{"compound": "KGd2CuMo4O16", "space_group": "C2/c", "method": "DFT-r2SCAN", "Cu 3d orbital occupancy per atom": 9.6, "band center ε_3d − E_VBM of occupied Cu states [eV]": -0.80, "Mo 4d orbital occupancy per atom": 3.4, "band center ε_4d − E_VBM of occupied Mo states [eV]": -6.27, "O 2p orbital occupancy per atom": 4.8, "band center ε_2p − E_VBM of occupied O states [eV]": -4.65}
{"compound": "Sr3ScHf2As6", "space_group": "C2/m", "method": "r²SCAN+rVV10", "strontium 4d density of states at the Fermi energy per eV per strontium atom": 0.11, "scandium 3d density of states at the Fermi energy per eV per scandium atom": 0.11, "hafnium 5d density of states at the Fermi energy per eV per hafnium atom": 0.11, "arsenic 4s density of states at the Fermi energy per eV per arsenic atom": 0.003, "arsenic 4p density of states at the Fermi energy per eV per arsenic atom": 0.32}